Calculated properties

compound; case; functional; remark; segregation energy from the same sort of site in bulk NiAl (negative if bound) (most stable site) [eV]
Si substituting for Al at the Σ9 (221)[1-10] symmetric tilt grain boundary in CsCl-type NiAl; 1.35 solute atoms per nm²; DFT (r2SCAN); "not checked against measurements; a lower structure may exist"; -0.42